Calculations on BiNi8Sc3 [P3m1, trigonal] with r²SCAN yield an electrons per atom (filled shells, Sc 3d) of 1.9, a band centre from the Fermi level (filled shells, Sc 3d) of -2.42 eV, an electrons per atom (filled shells, Ni 3d) of 8.9, a band centre from the Fermi level (filled shells, Ni 3d) of -2.01 eV, an electrons per atom (filled shells, Bi 6s) of 1.7 and a band centre from the Fermi level (filled shells, Bi 6s) of -12.03 eV. With r²SCAN, we obtain for AlTcSi [P4/nmm, tetragonal] a distance to the next valence band of 0.07 eV.